Calculated properties

CdZnS2 (Pna21), (110) surface, 10.3 Å film; r2SCAN meta-GGA; surface formation energy 0.73 J/m²
AuNi4Sc (F-43m), Zn_Ni defect, doped with 25% zinc; DFT (PBEsol); DOS within ~0.4 eV of EF 0.612 states/eV per atom